First-principles data

| crystal | space group | system | theory | remark | result |
|---|---|---|---|---|---|
| SiO<sub>2</sub> (amorphous, OH-terminated, rearranged) with Cl substituted for OH at an areal density of 4.1 nm⁻² | - | 1.45 nm² cell | r2SCAN+rVV10 | a rebuilt layer, which a real surface needn't reach; one patch of a glass that a learned potential made | broken back-bond count per simulation cell 1 |
| corundum (alumina) | - | O vacancy (VO), net spin 0 μB at charge 0 and 1 μB at charge -1 | DD-r2SCAN | one charge is never the lowest (negative U) | E(0/1-) - E<sub>VBM</sub> 9.06 eV; E<sub>CBM</sub> - E(0/1-) 1.09 eV |
| (2×1) phase of H-covered Si(001) | - | reaction SiH3(g) + H* → SiH4(g) (abstraction by a radical) at a surface Si atom, 2.36 nm² cell | ωB97M-V//r2SCAN+rVV10 with a CCSD(T) cluster correction | r2SCAN+rVV10 missed its lab check on barriers; a barrierless path may exist | activation barrier from the adsorbed state 0.24 eV; ΔE‡ measured from the infinitely separated reactants -0.02 eV; reverse reaction barrier relative to the adsorbed product state 0.72 eV; overall kinetic barrier for reaction and desorption (largest cumulative climb between any state and a later one) 0.28 eV |
| a-HfO<sub>2</sub> slab with 6.7 surface OH per nm² | - | reaction O-[C6H11]* + MoCl5 → O-MoCl4* + [C6H11]Cl at a full inhibitor layer of 3-hexyne (bound by hexyne + H* → C6H11*; 2.5 per nm²), 1.19 nm² cell | r2SCAN+rVV10 | not checked against measurements; an unconfirmed saddle; one patch of a glass that a learned potential made | transition-state level, with the zero of energy at the separated reactants 0.54 eV |
| SiOH/Mo(111) | - | - | RPBE//rev-vdW-DF2 | the same calculation in rev-vdW-DF2 missed its lab check | formation energy taking H<sub>2</sub>O(g), SiH<sub>4</sub>(g) and H<sub>2</sub>(g) as reference states -2.09 eV |
| the reaction CH2NH* → CH2N* + H* on Al-terminated RuAl(100) | - | - | rev-vdW-DF2 | this method missed its lab check | activation energy (E<sub>a</sub>) relative to the adsorbed reactant state 1.65 eV; transition-state energy relative to the gas-phase reactant -0.09 eV |
| amorphous InGaZnO<sub>4</sub> surface with OH at an areal density of 6.9 nm⁻² | - | surface Ga atom (bonded to 4 O, and to O of the adsorbate; 2.3 Å below the adsorbate-free surface's top heavy atom) beside intact adsorbed iPrOH, coverage 0.86 per nm² | r2SCAN ΔSCF on r2SCAN+rVV10 geometries | its lab check passed, but had no case like this; one small patch, and a learned potential made the glass; the surface is metastable, as it has a lower form | ΔBE(Ga 2p3/2) vs. the substrate peak 0.53 eV; initial-state contribution to the Ga 2p3/2 core-level shift relative to the substrate peak 0.29 eV; core-hole screening contribution to the Ga 2p3/2 BE shift relative to the substrate signal 0.24 eV |
| gas-phase dissociation SiI(NMe2)⁻ → SiI + NMe2⁻ | - | - | ωB97M-V//ωB97X-D3(BJ) | not checked against measurements | fragmentation energy at 0 K 4.11 eV |
| the C11b MoSi2(110) / 7.1 C atoms per nm² / C11b MoSi2(110) junction | - | listed from the bottom up, close-packed rows parallel | r2SCAN + Landauer transport | this method missed its lab check on sharp joins of pure metals; an idealized interface; sensitive to the cell, as the crystal has few channels; a lower structure may exist | RA product 7.93 fΩ m²; mean reflection coefficient for electrons 47.1 %; Landauer conductance divided by cross-sectional area 0.05939 ×10¹⁵ S/m² |
| bare Ru(0001) | - | reaction Ru(tmm)(CO)3 → Ru(tmm)(CO)2* + CO* (Ru(tmm)(CO)3 = tricarbonyl(trimethylenemethane)ruthenium) at a full inhibitor layer of trimethylamine (bound by NMe3 → C3H8N* + ½ H2; 3.2 per nm²), 1.57 nm² cell, gas at 10 Pa | transition-state theory on r2SCAN+rVV10 | not checked against measurements; from a constrained structure, not a true saddle; other bonds change too; the inhibitors move aside, over an unknown barrier; the top may be a constrained point on the way into the layer; with estimated vibrations | lg(A/s⁻¹) for the forward reaction of the adsorbed reactant, T = 250 °C 12.8; base-10 logarithm of the unimolecular rate constant from the adsorbed state in s⁻¹ at 250 °C 1.3 |
| aqueous [Cd(HO2)2(H2O)5] | - | capped trigonal prismatic, singlet, ligand bound by 2 O, protonated at O ×2; ligand, in any protonation state: peroxide | B3LYP-D4/C-PCM with 12 explicit outer waters | - | d<sub>av</sub>(Cd–O_ligand) 2.268 Å; mean Cd–O(water) bond distance 2.517 Å; total number of HBs donated to the outer solvating waters 9; number of solute–outer water hydrogen bonds with the solute as acceptor 7 |
| gas-phase dissociation ZnMe(NHMe)⁺ → ZnMe + NHMe⁺ (rearranged) | - | - | ωB97M-V//ωB97X-D3(BJ) | not checked against measurements | fragmentation energy at 0 K 1.34 eV |
| Cu2As | P4/nmm | (101) top surface, current along [010], single crystal with fully diffuse surfaces | r2SCAN + a Boltzmann size-effect model | not checked against measurements; its bulk resistivity comes from a calculation that missed its lab check | ρ<sub>film</sub> (5 nm, 295 K) 20.6 μΩ-cm; ρ<sub>film</sub> (10 nm, 295 K) 16.4 μΩ-cm; ρ<sub>film</sub> (20 nm, 295 K) 14.2 μΩ-cm |
| slab model of the orthorhombic Pca21 ZrO<sub>2</sub> (100) surface (free-standing, 6 cation layers) | - | polar axis c, with 1 HF taken up on each face per 26 Å² cell | HSE06 on r2SCAN+rVV10 geometries | not checked against measurements; sensitive to the arrangement of H; the k-mesh can miss a band edge | EA (bulk band edge, mean of both faces) 3.27 eV |
| CH<sub>2</sub>CHO(ads) → CHCHO(ads) + H(ads) on the W(110) surface | - | - | harmonic transition-state theory on optB88-vdW//rev-vdW-DF2 | the same calculation in rev-vdW-DF2 missed its lab check on barriers | lg(k<sub>fwd</sub>/s⁻¹) at 200 °C 9.2; lg(k<sub>fwd</sub>/s⁻¹) at 300 °C 9.9; lg(k<sub>fwd</sub>/s⁻¹) at 400 °C 10.4; base-10 logarithm of the per-site reverse rate constant in s⁻¹ at 300 °C and unit coverages 4.8 |
| F⁻-induced Si–O bond scission in the SiO<sub>2</sub> model cluster Si(OH)<sub>3</sub>-OSi(OH)<sub>3</sub> in water | - | no further explicit waters, etchant at 1 mol/L, associative path | ωB97M-V/SMD//B3LYP-D4 | this method missed its lab check; with so few waters the separated reactants lie too high, so the etchant seems too reactive | ΔG<sub>RC</sub> relative to isolated reactants (T = 25 °C) -64.5 kJ mol⁻¹; Gibbs free energy change at 25 °C from the separated reactants to transition state 1 (Si-F bond-forming step) -41.6 kJ mol⁻¹; relative Gibbs energy of the intermediate adduct (25 °C, separated reactants taken as zero) -63.5 kJ mol⁻¹; ΔG(isolated reactants → transition state 2) for cleavage of the Si–O bond at 25 °C -24.7 kJ mol⁻¹; G<sub>rel</sub> of the product complex (25 °C, reference: infinitely separated reactants) -36.8 kJ mol⁻¹ |